Crystal & System & Functional & Remark & Result \\
\hline
T-phase (P42/nmc) Hf0.5Zr0.5O2 (100) film with 8 layers of metal ions and vacuum on both sides & Miller indices referred to a 3.6 × 3.6 × 5.2 Å cell, alternating Hf and Zr planes, 1×2 supercell, clean surfaces & r2SCAN+rVV10 & not checked against measurements; it may have no barrier to the lower form; only metastable & surface energy σ (mean of both faces) 1.86 J/m²; energy with respect to the bulk monoclinic (P21/c) phase 631.8 meV per cation; ΔE above the lowest-energy configuration found for the same film 73 meV per cation; absolute difference in E_vac between the top and bottom surfaces 0.38 eV \\
freestanding (110)-oriented ZrO2 thin film 8 cation layers thick, cut from the ferroelectric orthorhombic Pca2_1 phase & polar c axis, 3 O replaced with F (2 F per O) on each face of a 37 Å² surface cell & r2SCAN on r2SCAN+rVV10 geometries & not checked against measurements; it may have no barrier to the lower form; only metastable & surface energy σ (mean of both faces, relative to the crystal and free HF and H2O at 0 K) -1.13 J/m²; excess energy over the bulk monoclinic (P21/c) polymorph and free HF and H2O molecules at 0 K -277.5 meV per cation; absolute difference in E_vac between the top and bottom surfaces 0.00 eV \\